First-principles data

TaWCN (Pmm2) by r2SCAN => D_calc 15.30 g/cc, E_hull (compound itself excluded from the hull) 38 meV/atom, atomization energy per atom 7.81 eV/atom, D(EF) 0.08 per eV per atom
Lu2HfO5 (Cmcm) by r2SCAN => D_calc 8.47 g/cc, E_hull (compound itself excluded from the hull) 41 meV/atom, atomization energy per atom 7.45 eV/atom
Co5Be3GeSi (R3m) by r2SCAN => D_calc 7.39 g/cc, E_hull (compound itself excluded from the hull) 8 meV/atom, atomization energy per atom 4.68 eV/atom, D(EF) 0.23 per eV per atom
TaAsO5 (P-1) by r2SCAN => D_calc 7.57 g/cc, E_hull (compound itself excluded from the hull) 107 meV/atom, atomization energy per atom 5.65 eV/atom
LiMoOCl2F3 (P-1) by r2SCAN+rVV10 => D_calc 3.40 g/cc, E_hull (compound itself excluded from the hull) 8 meV/atom, atomization energy per atom 4.22 eV/atom
BeCdAs4 (Pc) by r2SCAN+rVV10 => D_calc 5.11 g/cc, E_hull (compound itself excluded from the hull) 74 meV/atom, atomization energy per atom 3.02 eV/atom
Ga4Te3Se3 (P1) by r2SCAN+rVV10 => D_calc 5.30 g/cc, atomization energy per atom 3.30 eV/atom
K4MgP14 (C2/c), NSP calculation by r2SCAN => D_calc 1.97 g/cc, atomization energy per atom 3.21 eV/atom